Na2AuP [Cmcm] | r2SCAN | average Bader volume per Na atom: 10.0 Å^3 | average Bader volume per Au atom: 30.6 Å^3 | average Bader volume per P atom: 34.7 Å^3
SrRhH5 [Pbcm] | r2SCAN | average Bader volume per Sr atom: 17.9 Å^3 | average Bader volume per Rh atom: 17.3 Å^3 | average Bader volume per H atom: 7.1 Å^3
AcH(CN2) [Cmcm] | r2SCAN | average Bader volume per Ac atom: 22.6 Å^3 | average Bader volume per C atom: 6.2 Å^3 | average Bader volume per N atom: 15.7 Å^3 | average Bader volume per H atom: 12.4 Å^3
Ru3PdAl4 [Pmmm] | r2SCAN | average Bader volume per Ru atom: 22.2 Å^3 | average Bader volume per Pd atom: 19.9 Å^3 | average Bader volume per Al atom: 5.2 Å^3
RbKZn2Br6 [C2/c] | r2SCAN+rVV10 | average Bader volume per Rb atom: 29.6 Å^3 | average Bader volume per K atom: 22.6 Å^3 | average Bader volume per Zn atom: 13.7 Å^3 | average Bader volume per Br atom: 41.0 Å^3
Rb2IrBr2Cl4 [I4/mmm] | r2SCAN+rVV10 | average Bader volume per Rb atom: 26.5 Å^3 | average Bader volume per Ir atom: 14.6 Å^3 | average Bader volume per Br atom: 32.5 Å^3 | average Bader volume per Cl atom: 28.5 Å^3
Mg3Ir2PtIn3 [P-62m] | r2SCAN | average Bader volume per Mg atom: 5.7 Å^3 | average Bader volume per Ir atom: 26.5 Å^3 | average Bader volume per Pt atom: 30.4 Å^3 | average Bader volume per In atom: 19.5 Å^3
AuF4 [Fdd2] | r2SCAN | average Bader volume per Au atom: 13.3 Å^3 | average Bader volume per F atom: 14.0 Å^3
KAuI2 [R-3m] | r2SCAN+rVV10 | average Bader volume per K atom: 23.1 Å^3 | average Bader volume per Au atom: 37.9 Å^3 | average Bader volume per I atom: 54.4 Å^3
Zr2PtBe2 [P4/mbm] | r2SCAN | average Bader volume per Zr atom: 14.4 Å^3 | average Bader volume per Pt atom: 29.5 Å^3 | average Bader volume per Be atom: 7.4 Å^3
BaFe2Nb2O9 [Fmm2] | r2SCAN+U | average Bader volume per Ba atom: 19.6 Å^3 | average Bader volume per Fe atom: 9.5 Å^3 | average Bader volume per Nb atom: 9.0 Å^3 | average Bader volume per O atom: 15.2 Å^3
Cr5Rh6Cu [Immm] | r2SCAN | average Bader volume per Cr atom: 10.3 Å^3 | average Bader volume per Rh atom: 16.4 Å^3 | average Bader volume per Cu atom: 11.2 Å^3
Sr2BiCuO6 [C2/m] | r2SCAN | average Bader volume per Sr atom: 16.6 Å^3 | average Bader volume per Bi atom: 13.0 Å^3 | average Bader volume per Cu atom: 10.9 Å^3 | average Bader volume per O atom: 14.1 Å^3
Sc3NiZn [Cmcm] | r2SCAN | average Bader volume per Sc atom: 14.2 Å^3 | average Bader volume per Ni atom: 24.9 Å^3 | average Bader volume per Zn atom: 24.1 Å^3
Y8RuPd2 [C2/m] | r2SCAN | average Bader volume per Y atom: 20.7 Å^3 | average Bader volume per Ru atom: 44.2 Å^3 | average Bader volume per Pd atom: 38.7 Å^3
Ti2CoIr2CuAl2 [P-4m2] | r2SCAN | average Bader volume per Ti atom: 9.0 Å^3 | average Bader volume per Co atom: 14.2 Å^3 | average Bader volume per Ir atom: 26.0 Å^3 | average Bader volume per Cu atom: 13.9 Å^3 | average Bader volume per Al atom: 5.8 Å^3
Ag5Zn6Al [Immm] | r2SCAN | average Bader volume per Ag atom: 17.8 Å^3 | average Bader volume per Zn atom: 13.9 Å^3 | average Bader volume per Al atom: 12.6 Å^3
CuHfSnS3 [Pmma] | r2SCAN+rVV10 | average Bader volume per Cu atom: 12.1 Å^3 | average Bader volume per Hf atom: 12.1 Å^3 | average Bader volume per Sn atom: 29.2 Å^3 | average Bader volume per S atom: 24.5 Å^3
Ag2AlAsS4 [P1] | r2SCAN | average Bader volume per Ag atom: 23.0 Å^3 | average Bader volume per Al atom: 5.4 Å^3 | average Bader volume per As atom: 19.4 Å^3 | average Bader volume per S atom: 27.6 Å^3
MgTiPd4Zn2 [P4/mmm] | r2SCAN | average Bader volume per Mg atom: 5.2 Å^3 | average Bader volume per Ti atom: 9.7 Å^3 | average Bader volume per Pd atom: 19.4 Å^3 | average Bader volume per Zn atom: 12.4 Å^3
SrCu2SiSe4 [I222] | r2SCAN | average Bader volume per Sr atom: 20.1 Å^3 | average Bader volume per Cu atom: 16.3 Å^3 | average Bader volume per Si atom: 8.3 Å^3 | average Bader volume per Se atom: 31.9 Å^3
CaRhIn4 [Cmcm] | r2SCAN | average Bader volume per Ca atom: 15.1 Å^3 | average Bader volume per Rh atom: 22.9 Å^3 | average Bader volume per In atom: 25.3 Å^3
SrLaIr2Ga2 [P-3m1] | r2SCAN | average Bader volume per Sr atom: 19.5 Å^3 | average Bader volume per La atom: 21.0 Å^3 | average Bader volume per Ir atom: 30.1 Å^3 | average Bader volume per Ga atom: 18.6 Å^3
La3ZnN [R-3c] | r2SCAN+rVV10 | average Bader volume per La atom: 25.8 Å^3 | average Bader volume per Zn atom: 35.1 Å^3 | average Bader volume per N atom: 15.1 Å^3